Computed values

AuFePd2 in P4/mmm, Fe-site Al, 1/8 substitution / MS-B86bl / density of states within about 0.4 eV of the Fermi level: 0.589 states/eV per atom / spin polarisation near the Fermi level: -50.82 % / net spin moment of the cell: 26.33 μB / largest spin moment on one atom: 3.267 μB
C3Ge3Si5Sn in Pmm2, neutral Sn on the Si site (site 4 of 5), 48-atom simulation cell / r2SCAN+SOC / density of states within about 0.4 eV of the Fermi level: 0.081 states/eV per atom
(110) IrMgSc2 surface in Fm-3m, 4.7 Å thick film / DFT (PBEsol) / surface energy: 1.24 J/m²
(110) Ca5Mg surface in P4/mmm, 11.1 Å thick film / MEAM (force field) / surface energy: 0.48 J/m²
Hf2TiNbN4 in I-4m2 / MS1 / density of states within about 0.4 eV of the Fermi level: 0.411 states/eV per atom
SrPd2Al in Pmmn, (100) surface, 8.6 Å film / r2SCAN+rVV10 (remark: doubtful: it includes the strain energy of another functional's geometry) / surface energy: 1.24 J/m²
GaOSc3, film with its surfaces parallel to the (110) planes, roughly 13 angstroms thick, using the ordered phase's crystallographic axes, outermost scandium atoms replaced by bismuth / HSE06 hybrid DFT / work function: 4.14 eV
AgVZr in P4/nmm / DFT (PBEsol) / density of states within about 0.2 eV of the Fermi level: 0.848 states/eV per atom / shear modulus (Hill average): 34.44 GPa / Young's modulus (Hill average): 94.72 GPa / elastic constant C11: 180.5 GPa / elastic constant C12: 96.35 GPa / elastic constant C13: 106.7 GPa
ordered Ga0.5Al0.5As in P3m1, Al-site Sn (site 3 of 3), 1/9 substitution / r2SCAN meta-GGA / calculated gap between filled and empty levels: 0.000 eV
niobium subcarbide in P-3m1 / optB86b-vdW / volume: 14.1 Å³ per atom
Fe8Si in I4/mmm / r2SCAN meta-GGA (remark: doubtful: it relaxed to a cell whose proportions differ from the given one's by over 8%) / formation energy: -0.04 eV per atom
In3PtTi12 in P4/mmm, neutral vacant Ti site (site 1 of 5), 32-atom supercell, referenced to the pure elements / r2SCAN+SOC (remark: doubtful: it includes the strain energy of another functional's geometry) / formation energy: 1.05 eV
MgLa2GeO6 in R-3 / RS-DDH / calculated widest gap near the Fermi level: 6.570 eV / calculated gap between filled and empty levels: 6.570 eV
Fe2Pt9Sc in P4/mmm, Pt-site Co (site 4 of 4), 11.1% Co substitution / DFT-LDA (remark: not the ground state) / density of states within about 0.4 eV of the Fermi level: 0.915 states/eV per atom / spin polarisation near the Fermi level: -25.14 % / net spin moment of the cell: 9.312 μB / largest spin moment on one atom: 3.018 μB
As2CaCoRu in I-4m2 / DFT (PBEsol) / density of states within about 0.2 eV of the Fermi level: 0.451 states/eV per atom / shear modulus (Hill average): 36.82 GPa / Young's modulus (Hill average): 93.67 GPa / elastic constant C11: 197.3 GPa / elastic constant C12: 88.59 GPa / elastic constant C13: 63.61 GPa
MgRh3Ti2 in P4/mmm, Rh-site Pd (next to 4 Mg, 6 Rh and 4 Ti), 1/12 substitution / DFT (PBEsol) / density of states within about 0.4 eV of the Fermi level: 0.828 states/eV per atom
Co6Al5Ge in Cmmm / PET-OMat-S (machine-learned potential) / lowest optical phonon at the zone centre (negative if imaginary): 142.3 cm⁻¹
CoFeNiRu in Fmmm / DFT (PBEsol) / net magnetic moment: 0.81 μB per atom
(001) InO4Ru surface in P2/c, 10.4 Å thick film / DFT (PBEsol) (remark: not the ground state; doubtful) / work function: 5.54 eV
AgRhF5 in C2/c, neutral F vacancy (site 2 of 3), 28-atom cell, from the pure elements / optPBE-vdW (remark: doubtful: it includes the strain energy of another functional's geometry) / formation energy: 2.59 eV
tetramanganese nitride in Pm-3m, Mn-site Bi (12-fold site), 6.25% Bi substitution / r2SCAN meta-GGA / density of states within about 0.4 eV of the Fermi level: 0.761 states/eV per atom / spin polarisation near the Fermi level: 14.32 % / largest spin moment on one atom: 3.353 μB
chalcopyrite copper gallium telluride in I-42d, Ga-site vanadium, 1/10 substitution / r2SCAN meta-GGA / lattice constant a: 6.030 Å / lattice constant c: 12.04 Å / mean distance from the doped site to its 4 nearest neighbours: 2.651 Å / change in volume per atom: 0.093 %
Ta8Nb in I4/mmm / r2SCAN meta-GGA / calculated band gap: 0.00 eV
InSc4Se8Tl3 in R-3m / HSE06 hybrid DFT / formation energy: -1.41 eV per atom
GeO8Zr3 in I-42m, Ge-site Mn, 1/4 substitution / TASK / net spin moment of the cell: 3.018 μB / largest spin moment on one atom: 3.026 μB
Hf2Se5Te3Ti2 in Pm, isolated sheet, number of layers: 3 / r2SCAN+D3(BJ) / work function: 5.11 eV
Fe2CoNi3 in P-3m1, (11-20) surface, 3.7 Å film / r2SCAN meta-GGA / net magnetic moment: 1.76 μB per atom
W in Pm-3n / r2SCAN meta-GGA / lattice constant a: 5.054 Å [observed: a = 5.046 Å (β-W, 298 K)]
AgSbSn2 in R-3m / HISS / density of states within about 0.4 eV of the Fermi level: 0.368 states/eV per atom
GePbPd6Sc in P-6 / HSE06 hybrid DFT / formation energy: -0.68 eV per atom
InRhSrZn in R3m / PET-OMAD-S (machine-learned potential) / lowest optical phonon at the zone centre (negative if imaginary): 79.40 cm⁻¹
(010) Ga2In2La3 surface in C2/m, 8.3 Å thick film / HSE06 hybrid DFT / work function: 3.14 eV